Calculated properties

HSE predicts that a regular O atom (as a self-trapping site) near the interface of amorphous HfO2 on amorphous InGaZn4O7 (site in the amorphous HfO2 film, 3.7 Å off interface 1, CN = 2 (Hf)) (remark: one site in one model; this method missed its lab check) has a trap energy E_T − E_V for the +2/0 transition, with respect to the a-InGaZn4O7 valence band of 1.14 eV, an energy from the +2/0 transition level up to the amorphous InGaZn4O7 CBM of 1.34 eV, a trap energy E_T − E_V for the +2/0 transition, with respect to the a-HfO2 valence band of 0.95 eV and an energy from the +2/0 transition level up to the amorphous HfO2 CBM of 4.61 eV.